DFT results

Calculations on the Ni4Be3Ge(111) surface (space group P4/mmm) (no spin) with r2SCAN+rVV10 yield a surface formation energy of 2.33 J/m2.
Calculations on the GdInO3(10-10) surface (space group P63cm) with DFT (r2SCAN) yield a surface formation energy of 1.18 J/m2.
With DFT (r2SCAN), we obtain for the Ru3Ge7(111) surface (space group Im-3m) a surface formation energy of 1.14 J/m2.
Calculations on the (100) surface of PbSi7 (space group P-43m) with DFT (r2SCAN) yield a surface formation energy of 1.08 J/m2.